Calculated properties

We ran DFT (r2SCAN) on a pair made of a Si substitutional on Hf and Li at an interstitial site (Si_Hf–Li_i) in monoclinic hafnium dioxide (P21/c) (q = +1) and found that its average partial charge from Bader analysis of 2 oxygen atoms 1.5 Å away from the defect center is -1.49 e, its O Bader charge (one atom, 2.0 Å from the defect center) is -1.36 e, its O Bader charge (one atom, 2.5 Å from the defect center) is -1.46 e, its 2-atom average QTAIM charge for the lower-valued of 2 kinds of O site 2.7 Å from the defect centre is -1.46 e, its Bader charge of one O atom 2.7 Å from the defect center (higher value of the 2 types at that distance) is -1.29 e and its O Bader charge (one atom, 2.9 Å from the defect center) is -1.33 e.